Compound & Symmetry & Functional & Density [g/cm³] & Energy above competing phases [meV/atom] \\
\hline
AuFr & Pm$\bar{3}$m & DFT (r2SCAN) & 8.52 & 5 \\